First-principles data

| compound | symmetry | theory | remark | formation energy referenced to the Pm-3m phases of Mg3CTe and Mg3SiTe [meV/atom] |
|---|---|---|---|---|
| cubic Mg6SiCTe2 | #225 | PET-OMAD-S (machine-learned potential) | doubtful: the cell and its end members may not have kept one structure | -26.11 |